Q: What does HSE06+D3(BJ) give for Pt$_{2}$TaSe$_{4}$STe in Cm?
A: The V/N is 20.6 Å³ per atom.

Q: What does DFT (PBEsol) give for PbZnCu$_{2}$Se$_{4}$ in I$\bar{4}$?
A: The V/N is 23.4 Å³ per atom.

Q: What does hybrid DFT (HSE06) give for Hg2Zn4TeSSe4 in C2, #5 (strained +2.4% in shear between [100] and [010]) (remark: without LO-TO splitting)?
A: The ω$_{max}$(Γ) is 285 cm-1.

Task: estimate the HSE06+D3(BJ) result for Hf$_{3}$SSe$_{3}$Te$_{2}$ in P3m1.
Answer: V/N 24.8 Å³ per atom

Q: What does DFT (PBEsol) give for Fe3Co4Ge2 in P-3m1?
A: The compression modulus is 214 GPa.

Task: estimate the DFT (PBEsol) result for NiLaGe$_{2}$Si in I4mm.
Answer: lowest optical-branch frequency at the BZ center (negative for an imaginary mode) 114.7 cm-1, 300 K lattice-scattering resistivity in the basal plane 9.423 uOhm cm, phonon-limited resistivity along the c axis at room temperature 33.80 uOhm cm, e-ph coupling constant 0.233 and 300 K electron mean free path 15.62 nm

Task: estimate the DFT (r2SCAN) result for Zn$_{2}$SiSeS$_{3}$ in P1 (remark: without LO-TO splitting).
Answer: ω$_{max}$(Γ) 513 cm-1

Q: What does PBEsol+SOC give for GaZnTaSi in I$\bar{4}$m2 (remark: doubtful: it includes the strain energy of another functional's geometry)?
A: The ΔH$_{f}$ is -0.17 eV per atom.

Task: estimate the rVV10 result for AlLa$_{2}$SbTe$_{6}$ in Cm.
Answer: V/N 36.8 Å³ per atom

Q: What does hybrid DFT (HSE06) give for K$_{3}$Rb$_{3}$TeS$_{2}$Se$_{3}$ in R3 (ε_[1$\bar{1}$00] = +0.75%, uniaxial) (remark: without LO-TO splitting)?
A: The ω$_{max}$(Γ) is 373 cm-1.

Q: What does SG4 give for ordered Mo$_{0.5}$W$_{0.5}$O$_{3}$ in Cmm2 (remark: doubtful: the cell and its end members may not have kept one structure)?
A: The enthalpy of mixing ΔH$_{mix}$ from the P$\bar{4}$21m end members WO$_{3}$ and MoO$_{3}$ is 4.275 meV/atom.

Q: What does DFT (r2SCAN) give for Pb5Si3 in Cm?
A: The lowest optical-branch frequency at the BZ center (negative for an imaginary mode) is 16.90 cm-1.